First-principles data

| crystal | space group | system | method | remark | result |
|---|---|---|---|---|---|
| SiC | F4̄3m | perfect screw dislocation, Burgers vector 1/2⟨110⟩, line along ⟨110⟩, core structure: shuffle set, in the middle of a six-membered ring, dipole array with cores 15 Å apart | HSE06 on r²SCAN geometries | the same calculation in r2SCAN missed its lab check; the lowest core is split in two, so its energy depends on the cell | relative core energy ΔE_core (vs the r2SCAN ground-state core) 0.246 eV/Å |
| Ge | Fd3̄m | perfect 60° dislocation, Burgers vector 1/2⟨110⟩, line along ⟨110⟩, glide plane (111), core structure: shuffle set, reconstructed, split or spread over 6 Å, dipole array with cores 18 Å apart | HSE06 on r²SCAN geometries | the same calculation in r2SCAN missed its lab check; the cell has little or no gap, so it may not be converged; a split core, whose energy depends on the cell; depends a little on where the elastic correction puts the line; an electronic state is unsure; the structures' cores lie at unlike spacings | relative core energy ΔE_core (vs the r2SCAN ground-state core) 0.066 eV/Å |
| BAs | F4̄3m | Frank partial of vacancy type, Burgers vector 1/3⟨111⟩, line along ⟨110⟩, fault plane (111), core structure: 5/7 ring, with every atom fourfold, dipole array with cores 14 Å apart | r²SCAN | this method missed its lab check; the cell has little or no gap, so it may not be converged; the structures' cores lie at unlike spacings | mean dislocation core energy difference from the lowest r2SCAN structure, averaged over As and B cores 0.379 eV/Å |
| AlSb | F4̄3m | 90° Shockley partial, Burgers vector 1/6⟨112⟩, line along ⟨110⟩, glide plane (111), core structure: glide set, with the single-period reconstruction, dipole array with cores 21 Å apart | r²SCAN | this method missed its lab check; the cell has little or no gap, so it may not be converged | mean dislocation core energy difference from the lowest r2SCAN structure, averaged over Al and Sb cores 0.031 eV/Å |
| GaP | F4̄3m | perfect screw dislocation, Burgers vector 1/2⟨110⟩, line along ⟨110⟩, core structure: shuffle set, in the middle of a six-membered ring, dipole array with cores 19 Å apart | r²SCAN | this method missed its lab check; the lowest core is split in two, so its energy depends on the cell | relative core energy ΔE_core (vs the r2SCAN ground-state core) 0.062 eV/Å |
| Si | Fd-3m | Frank partial of vacancy type, Burgers vector 1/3⟨111⟩, line along ⟨110⟩, fault plane (111), core structure: 5/7 ring, with every atom fourfold, dipole array with cores 16 Å apart | r²SCAN | this method missed its lab check; the structures' cores lie at unlike spacings | relative core energy ΔE_core (vs the r2SCAN ground-state core) 0.073 eV/Å |
| GaN | P6₃mc | threading screw (c-type) dislocation, Burgers vector [0001], line along [0001], core structure: double 6 ring, with bonds between like atoms, dipole array with cores 19 Å apart | dielectric-dependent r²SCAN hybrid on r²SCAN geometries | the same calculation in r2SCAN missed its lab check | relative core energy ΔE_core (vs the r2SCAN ground-state core) 0.023 eV/Å |
| BP | F4̄3m | perfect screw dislocation, Burgers vector 1/2⟨110⟩, line along ⟨110⟩, core structure: glide set, reconstructed with a double period, dipole array with cores 16 Å apart | dielectric-dependent r²SCAN hybrid on r²SCAN geometries | the same calculation in r2SCAN missed its lab check; the lowest core is split in two, so its energy depends on the cell | relative core energy ΔE_core (vs the r2SCAN ground-state core) 0.100 eV/Å |